First-principles data

Within r²SCAN, an O atom (bonded to 1 In and 3 Ga; 2.83 Å from the defect) at an O vacancy holding two H (charge 0; as two H on metals; the missing O was bonded to 3 Ga and 1 Zn; nearest metals Ga at 1.7 Å, Ga at 2.0 Å, Ga at 2.4 Å, Zn at 2.7 Å and Ga at 3.5 Å) in amorphous multicomponent oxide with In, Ga and Zn cations in a mole ratio of 1:4:1 (remark: not checked against measurements; a learned potential made the glass; with the core hole its sign may differ) is found to have an initial-state chemical shift of the O 1s binding energy from its mean in the defect-free film of -0.24 eV and a change in the atom's initial-state O 1s binding energy on introducing the defect of -0.01 eV.
Within RPBE//rev-vdW-DF2, OOH adsorbed on Rh(111) precovered with 9.9 CO per nm² (1.01 nm² cell) (remark: the same calculation in rev-vdW-DF2 missed its lab check on clean surfaces; an adsorbed state may be short-lived) is found to have a formation energy referenced to gas-phase H₂O and H₂ of 4.50 eV.
An O atom (of a hydroxyl; neighbours Zn at 2.11 Å (which has 4 O), In at 2.35 Å (6 O), In at 2.44 Å (6 O); H at 0.972 Å; 0.97 Å from the defect) at interstitial H (charge +1; as a hydroxyl; nearest metals Zn at 2.4 Å, In at 2.8 Å, In at 2.8 Å, In at 2.9 Å and In at 3.2 Å) in a-InZnO (In:Zn = 2:1) was studied in LAK with a full core hole on r2SCAN geometries (remark: such values missed their lab check; a learned potential made the glass), where its O K-edge XAS onset shift vs. the same atom in the defect-free structure equals 1.86 eV and its O K-edge XAS spectral centroid relative to that of the same atom in the absence of the defect equals 0.87 eV.
Within r²SCAN, sulfur hopping between interstitial positions in TiAlN₂ (I4₁/amd) (at the energy minimum S displaces one N atom and sits on its lattice site) (remark: not checked against measurements; the small cell strains the interstitial, raising its energy; the small cell strains the saddle, raising its energy; a lower path may have been missed) is found to have a migration barrier for 3D diffusion without ZPE correction of 3.82 eV and a zero-point-corrected energy barrier to three-dimensional migration of 3.81 eV.
Within r2SCAN on r2SCAN+rVV10 geometries, a C atom (bonded to 3 H and O) of intact adsorbed Hf(MeCp)2Me(OMe) on clean Ru(0001) (at a coverage of 0.63/nm²) (remark: partly dissociated, with a bond stretched by over 18%; at best metastable, as a reacted form is lower) is found to have a net Bader charge of the carbon atom in the ground state of 0.47 e, a QTAIM charge of C in the presence of the core hole, including the hole's charge of -0.58 e and a Bader electrons gained by the adsorbate upon core-hole creation (overestimates the charge transfer) of 0.57.
Within LAK on r2SCAN geometries, an H atom (neighbours Zn at 1.75 Å (which has 3 O), In at 1.88 Å (4 O); nearest O at 2.65 and 2.68 Å) at an O vacancy holding one H (charge 0; as H on metal; the missing O was bonded to 2 In and 1 Zn; nearest metals In at 2.0 Å, Zn at 2.1 Å, In at 2.6 Å, Ga at 3.2 Å and Ga at 3.3 Å) in a-InGaZnO₄ (cooling rate 270 K/ps) (remark: a learned potential made the glass; it may ionize in a larger cell; this form is never the stable one in HSE06) is found to have an atomic s spin population ρs in the PAW sphere of 0.003 electrons.
Within r²SCAN, an O atom (bonded to 4 In; 2.83 Å from the defect) at an O vacancy holding one H (charge +1; as H on metal; the missing O was bonded to 3 In; nearest metals In at 2.0 Å, In at 2.5 Å, In at 3.2 Å, In at 3.3 Å and Ga at 3.5 Å) in amorphous multicomponent oxide with In, Ga and Zn cations in a mole ratio of 3:2:1 (remark: such values missed their lab check; a learned potential made the glass) is found to have a ¹⁷O QCC (C_Q) of -2.76 MHz and an asymmetry ηQ of the quadrupole coupling tensor of 0.16.
The complex formed by magnesium on a lattice site and tin on a lattice site (Mg_C–Sn_C) in cubic diamond (C) (charge +1, spin 1/2, about Cs symmetry, nucleus: C with 3 C at 1.49 to 1.61 Å, 1 Mg at 1.87 Å and 1 Sn at 2.31 Å, 3.11 Å from the atom with the most spin, mean of 2 alike) was studied in DD-PBE0 on HSE06 geometries, where its isotropic ¹³C hyperfine coupling constant equals 37.2 MHz, its ¹³C anisotropic hyperfine parameter b (A∥ = a + 2b) equals 16.8 MHz and its Voronoi spin population of the atom equals 0.135 electrons.
A Ge atom (bonded to 3 Si at 2.40 to 2.66 Å and 1 Ge at 2.44 Å; 3.5 Å from the defect's centre; 0.9 Å into the Si0.5Ge0.5 from the interface) at a Ge vacancy (charge -2; 3.5 Å into the Si0.5Ge0.5 from the interface) in a stack of fully strained Si₀.₅Ge₀.₅ on Si(001) was studied in r2SCAN ΔSCF on HSE06 geometries (remark: atoms' shifts narrowly missed their lab check; one small model of the interface), where its shift in the germanium 2p core-electron binding energy from its mean inside the pristine Si₀.₅Ge₀.₅ equals -0.87 eV.
Manganese incorporated on the aluminum sublattice (Mn_Al) in w-AlN (charge +2, spin 1, about C3v symmetry, nucleus: Mn with 4 N at 1.80 to 1.81 Å, part of the defect and with the most spin) was studied in HSE (remark: transition-metal guests' couplings missed their lab check; the orbital term is left out, and may be large), where its principal value of A(⁵⁵Mn) with the smallest absolute value equals -54.8 MHz, its ⁵⁵Mn principal hyperfine coupling constant of intermediate magnitude equals -82.8 MHz, its ⁵⁵Mn principal hyperfine coupling constant (largest in magnitude) equals -82.8 MHz and its contact hyperfine coupling of manganese-55 arising from core spin polarization equals -272 MHz.
Within ωB97M-V/SMD//B3LYP-D4, the aqueous cleavage of the Si-Si bond of SiF3-SiF3 (a cluster model of silicon) by water (3 further explicit waters, in pure water, associative path) (remark: this method missed its lab check) is found to have a G(Int3) − G(separated reactants) at 25 °C (Int3: bond cleaved, new group on the centre) of 4.6 kJ mol⁻¹ and a Gibbs free energy of the product complex relative to the separated reactants at 25 °C of -125.5 kJ mol⁻¹.
Within RPBE on rescaled r2SCAN geometries (VASP), Hf on Ag's site at the coherent twin boundary on (111) in Ag (Fm-3m) (remark: not checked against measurements) is found to have an E_seg at the site nearest the fault plane, negative for binding of 0.017 eV and a minimum segregation energy among sites near the fault, negative if attractive of -0.003 eV.